Computed values

formula  space group  system  functional  computed energy band gap [eV]  expt.
monoclinic Pd$_{2}$AsTe  P2$_{1}$/c  -  AM05  0.0  -
Ni$_{3}$Rh$_{2}$  -  (0001) thin film, approximately 10 Å thick, {111} in cubic notation, with copper replacing the outermost nickel  HISS  0.0  -
trigonal Co$_{2}$Fe$_{7}$  P$\bar{3}$m1  (10$\bar{1}$0)-oriented surface, 10.3 Å thick  HSE03  0.0  -
triclinic Cd$_{2}$Rb$_{2}$OSe$_{2}$  P$\bar{1}$  -  PBEsol0  2.9  -
rhombohedral Cd$_{5}$S$_{3}$Te$_{2}$  R3m  -  LDA  0.0  CdS0.6Te0.4 (alloy): optical gap = 1.54 eV (film, direct allowed transition, Tauc plot)
monoclinic Ga$_{3}$AlP$_{2}$Sb$_{2}$  Pm  -  PBEsol  0.0  -
orthorhombic Mg$_{3}$STe$_{2}$  Imm2  -  r2SCAN  2.6  -
tetragonal AlIn$_{4}$N$_{5}$  I$\bar{4}$m2  -  HSE06  1.1  -
monoclinic CdAg$_{2}$SiS$_{3}$Se  Cm  (010)-oriented surface, 7.8 Å thick  HSE06  2.5  -
tetragonal Ga$_{2}$Zn$_{2}$Eu  P4/nmm  -  HSE06  0.0  -
tetragonal Cu$_{4}$Ni$_{5}$Co  P4/mmm  (110)-oriented surface, 3.5 Å thick  PBEsol  0.0  -
Ti4Ru  R-3m  (11-20) surface, 8.8 Å film  HSE06  0.0  -